Computed values

clean monoclinic HfO2(-111) surface, surface O atom (bonded to 3 Hf, and to Mo of the adsorbate; 0.3 Å below the adsorbate-free surface's top heavy atom) beside intact adsorbed MoF6, surface concentration Γ = 0.76 nm⁻² by r2SCAN on r2SCAN+rVV10 geometries (remark: at best metastable, as a reacted form is lower; less sure, as electrons probably drifted into a level that the hole pulls down) => Bader charge on core-ionised O, counting the hole's positive charge -0.73 e
α-cristobalite SiO2(101) with 4.9 Si-H per nm², surface O atom (bonded to 2 Si; 0.4 Å below the surface's top heavy atom; one of 16 alike) by r2SCAN on r2SCAN+rVV10 geometries => Bader charge on O in the ground state -1.63 e, Bader charge on core-ionised O, counting the hole's positive charge -0.90 e
bare Ge(100), with buckled dimers (p(2×2)), O atom (in CO; bonded to C) of reacted Mo(CO)6 (split into C5MoO5 (on Ge) and CO (on Ge)), coverage 0.78 per nm² by r2SCAN on r2SCAN+rVV10 geometries (remark: other products may be lower) => Bader charge on O in the ground state -1.07 e
amorphous Al2O3 with 7.2 OH per nm², surface O atom (bonded to H and Al, and to Si of the adsorbate; 0.1 Å below the adsorbate-free surface's top heavy atom) beside intact adsorbed SiHCl3, coverage 0.90 per nm² by r2SCAN on r2SCAN+rVV10 geometries (remark: one small patch, and a learned potential made the glass; the surface is metastable, as it has a lower form; at best metastable, as a reacted form is lower; a bond of the surface opens) => Bader charge on O in the ground state -1.50 e, Bader charge on core-ionised O, counting the hole's positive charge -0.91 e
cubic Y2O3 (Ia-3), Zr on Y's site, charge +1, on the Y site with 6 O at 2.25 to 2.33 Å by r2SCAN meta-GGA => mean QTAIM charge q(O) of 4 atoms 2.1 Å from the centre of the defect -1.44 e, mean QTAIM charge q(O) of 2 atoms 2.2 Å from the centre of the defect -1.44 e, mean QTAIM charge q(Y) of 6 atoms 3.5 Å from the centre of the defect 2.20 e, mean QTAIM charge q(O) of 2 atoms 4.0 Å from the centre of the defect -1.47 e, Bader partial charge q on one yttrium atom lying 4.0 Å from the defect center 2.21 e
bare Rh(111), O atom (in O2; bonded to O, and to 2 Rh of the surface) of reacted O3 (split into O (on Rh) and O2 (on Rh)), coverage 1.01 per nm² by r2SCAN on r2SCAN+rVV10 geometries (remark: other products may be lower) => Bader charge on O in the ground state -0.39 e, Bader charge on core-ionised O, counting the hole's positive charge -0.33 e, core-hole-induced increase in the adsorbate's Bader electron count (overestimates CT) 0.87
amorphous InGaZnO4 with 6.9 OH per nm², surface O atom (bonded to H and Ga, and to In of the adsorbate; donating an H bond to O; 1.7 Å below the adsorbate-free surface's top heavy atom) beside the adsorbed product of the step O-In(NMe2)2* + H2O → O-In(NMe2)(OH)* + HNMe2 (earlier: In(NMe2)3 monomer binds at O-H and loses NMe2 as HNMe2), coverage 0.86 per nm² by r2SCAN on r2SCAN+rVV10 geometries (remark: one small patch, and a learned potential made the glass; the surface is metastable, as it has a lower form; the product may have lower forms) => Bader charge on O in the ground state -1.34 e, Bader charge on core-ionised O, counting the hole's positive charge -0.85 e
baddeleyite (zirconium(IV) oxide), yttrium substituting for zirconium (Y(Zr)), charge -1, atom: O with 2 Zr at 2.00 to 2.10 Å and 1 Y at 2.18 Å, 2.2 Å from the defect by r2SCAN meta-GGA => ground-state Bader charge of O -1.31 e, O Bader charge variation ΔQ with respect to the perfect lattice -0.01 e